{"compound": "Fm-3m Au(100) on P42/m PdS(100), fit 2", "method": "r2SCAN+rVV10", "shortest distance across [Å]": 2.53, "interface dipole [eV]": 0.0133}
{"compound": "HfO₂ (110) [Fm3̄m]/ScAlN₂ (110) [Pmc2₁] [wurtzite (10-10)] junction", "method": "r2SCAN+rVV10", "work of separation [J/m²]": 2.59, "shortest distance across [Å]": 2.07, "interface dipole [eV]": 1.40}
{"compound": "Mg (0001) [P6₃/mmc]/KPrO₂ (0001) [R3̄m] junction", "method": "r2SCAN+rVV10", "shortest distance across [Å]": 3.73, "interface dipole [eV]": 2.03}
{"compound": "LaIn0.5Y0.5O3/Ba0.5Pb0.5ZrO3 on LaSc0.75Lu0.25O3(001)", "method": "a dielectric-dependent hybrid + spin-orbit coupling", "hole barrier from the first layer into the second [eV]": -0.467, "calculated first layer's gap [eV]": 6.27, "calculated second layer's gap [eV]": 4.18}
{"compound": "Ba₃Ti/amorphous ZrO₂", "method": "r2SCAN with HSE06 band edges", "remark": "a learned potential made the glass; doubtful", "hole barrier [eV]": 4.38}
{"compound": "Fm-3m Ag(100) on P213 FeSi(110), fit 3", "method": "r2SCAN+rVV10", "shortest distance across [Å]": 2.40, "interface dipole [eV]": -0.957}
{"compound": "Pt₂Ge₃ (100) [Pnma]/Ir (111) [Fm3̄m] junction", "method": "r2SCAN+rVV10", "work of separation [J/m²]": 3.49, "shortest distance across [Å]": 2.39, "contact potential [eV]": -0.855}
{"compound": "Ti4Pd", "space_group": "I4/mmm", "method": "r2SCAN meta-GGA", "volume [Å³/atom]": 16.5}
{"compound": "Pd (001)/YVO₄ (100) interface", "method": "r2SCAN+rVV10", "remark": "this method failed a lab check: a work of adhesion's change between two substrates", "work of separation [J/m²]": 0.950, "work of adhesion (at most twice the metal's surface energy) [J/m²]": 0.949, "contact angle [degrees]": 123}
{"compound": "MgTe₂ (100) [Pa3̄] on a Rb₂SnCl₆ (100) [Fm3̄m] substrate", "method": "r2SCAN+rVV10 with HSE06 band edges", "valence offset (film less substrate) [eV]": 2.60, "conduction offset (film less substrate) [eV]": 0.566}
{"compound": "Sr₂Sn (001) [Pnma]/Si (111) [Fd3̄m] junction, lattice match 3", "method": "r2SCAN+rVV10", "shortest distance across [Å]": 2.73}
{"compound": "LaGaO₃ (110) [Pnma]/MgPSe₃ (0001) [R3̄] junction", "method": "r2SCAN+rVV10", "work of separation [J/m²]": 0.285, "shortest distance across [Å]": 3.09, "interface dipole [eV]": -0.0655}